Simulation summary

1. Sc₂Se₂Te (space group Immm), under biaxial strain of +1.5% in the (100) plane, other dimensions fixed: GW (G0W0@r2SCAN) calculated band gap 1.9 eV
2. Ba₂GaNbO₆ (space group Fm3̄m), under biaxial strain of +3% in the (111) plane, other dimensions fixed: HSE06 calculated band gap 4.6 eV
3. BeCd₃Se₄ (space group I4̄2m): PBEsol calculated band gap 1.0 eV
4. Li₂MgHfSe₄ (space group P2/m): HSE06 calculated band gap 1.5 eV
5. ordered Ga₂.₅Al₀.₅NAs₂ (space group P3m1): HISS calculated band gap 0.0 eV
6. ZnGa₂SnAs₄ (space group I4̄2m): TASK calculated band gap 1.1 eV
7. BaSrPd₂Ag (space group C2): vdW-DF-cx calculated band gap 0.0 eV
8. MgAs₂O₆ (space group P3̄1m): MS2 calculated band gap 3.7 eV